Computed values

Within HSE06, tetragonal BeZnSe₂ (P4̄m2) (remark: doubtful: it includes the strain energy of another functional's geometry) is found to have a ΔE_mix vs. F4̄3m ZnSe and F4̄3m BeSe of 32.29 meV/atom.